First-principles data

crystal	space group	system	functional	result
GaPb₃	#194	+3% biaxial strain parallel to (0001)	PBE	lattice strain perpendicular to the (0001) planes -2.654 %
cubic indium germanate	-	+0.5% biaxial strain parallel to (110)	r²SCAN	ρ 6.967 g/cm3; mean nearest-neighbor separation 1.946 Å; min. In–1NN distance 2.109 Å; maximum first-shell bond length around indium 2.115 Å; lattice strain perpendicular to the (110) planes -0.468 %
Nb₂P₃Ta	#8	+4.5% shear, axes [001] and [010]	PBEsol	mean nearest-neighbor separation 2.474 Å; min. Ta–1NN distance 2.475 Å; maximum first-shell bond length around tantalum 2.577 Å
Ge₅N₈Si	#6	+1.5% shear, axes [010] and [001]	PBE	electron effective mass m* 0.27 m₀